Calculated properties

Q: What does r2SCAN+rVV10 give for t-PbZr0.5Ti0.5O3(001) (space group P4mm) between Ir-terminated IrAl(001) electrodes in short circuit (16 cation planes thick, ending in (Zr,Ti)O2 below and PbO above, ordered alloy, CsCl-type IrAl strained to fit the film, abrupt single-domain model, polarized toward the top interface, planes counted from the interface that the polarization points away from) (remark: not checked against measurements; the electrode is strained by up to 5.7%)?
A: The mean cation Bader charge in cation plane 7 is 2.45 e, the mean cation Bader charge in cation plane 8 is 1.40 e, the mean cation Bader charge in cation plane 9 is 2.45 e, the mean cation Bader charge in cation plane 10 is 1.40 e, the mean cation Bader charge in cation plane 11 is 2.45 e and the mean cation Bader charge in cation plane 12 is 1.40 e.